Computed values

compound & symmetry & functional & shear modulus G [GPa] & Young's modulus [GPa] \\
\hline
TaNb2AuC2S & R3m & PBEsol & 87 & 229 \\
rhombohedral CsHf$_4$ON$_5$ & R$\bar{3}$m & r2SCAN+rVV10 & 45 & 117 \\
monoclinic TlScGeS$_4$ & P2$_1$ & r2SCAN & 16 & 40 \\
rhombohedral molybdenum sulfide (Mo$_3$S$_4$) & R$\bar{3}$ & r2SCAN & 28 & 75 \\